Computed values

When In$_{6}$TeS$_{2}$Se$_{3}$ (P3m1) is calculated with PET-OMat-S+D3(BJ) (machine-learned potential), the formation energy is -0.47 eV/atom.

When a NaBeP(100) slab (P4/nmm) (5.6 Å slab) is calculated with WC, the electron affinity is 3.04 eV.

When Co$_{2}$Ni (I4/mmm) is calculated with PET-OMat-S (machine-learned potential), the formation energy is 0.00 eV/atom.

When a Ti$_{6}$CSb$_{2}$(101) slab (Fm$\bar{3}$m) (14.3 Å slab) is calculated with HISS, the calculated band gap is 0.00 eV.